First-principles data

CsSrSbBr6 [P312]
functional: r2SCAN+rVV10
nearest neighbours (Sb–Br): 2.82 Å
nearest neighbours (Sr–Br): 3.03 Å
nearest neighbours (Cs–Br): 3.55 Å

HfFeB4 [Pbam]
functional: r2SCAN
nearest neighbours (B–B): 1.69 Å
nearest neighbours (Fe–B): 2.14 Å
nearest neighbours (Hf–B): 2.48 Å